Calculated properties

According to HSEsol, rhombohedral Zr2InN in R3m, No. 160 has a volume of 17 Å3/atom. At the PET-OMAD-S (machine-learned potential) level, tetragonal TaNbCu3Al3 in P4mm, No. 99 (+3% biaxial strain in the (001) plane) shows a volume of 15 Å3/atom. At the PBEsol level, rhombohedral ordered Mg1.5Zn0.5SnO4 in R-3m, No. 166 (remark: doubtful) shows a total (electronic + ionic) dielectric constant of 11. According to HSE06+BSE, HfO2 in Pca21 (-1% uniaxial strain along [010]) has a refractive index at 589 nm including excitonic effects of 2.252. In experiments on unstrained HfO2 (phase not stated), the refractive index is 1.95 (infrared).